Simulation summary

Q: What does HSE06 give for Ni on C's site in C [Fd-3m] (charge -2, spin 1, about C3v symmetry, nucleus: C with 4 C at 1.53 to 1.55 Å, 3.92 Å from the atom with the most spin, mean of 6 alike)?
A: The ¹³C hyperfine tensor eigenvalue with the smallest absolute value is 10.8 MHz, the middle principal component of the carbon-13 HFC tensor (ordered by magnitude) is 10.8 MHz, the largest-magnitude principal component of the carbon-13 HFC tensor is 14.3 MHz and the core polarisation term of the ¹³C isotropic HFCC is -0.90 MHz.

Q: What does HSE06 give for the O–Be complex (Oᵢ–Be_Si) in 4H-silicon carbide (4H polytype, charge -1, spin 1/2, on the quasi-cubic site of Si, about Cs symmetry, nucleus: C with 4 Si at 1.85 to 1.90 Å, 2.82 Å from the atom with the most spin, mean of 2 alike)?
A: The ¹³C hyperfine tensor eigenvalue with the smallest absolute value is 9.01 MHz, the middle principal component of the carbon-13 HFC tensor (ordered by magnitude) is 9.23 MHz, the largest-magnitude principal component of the carbon-13 HFC tensor is 16.5 MHz and the core polarisation term of the ¹³C isotropic HFCC is -2.06 MHz.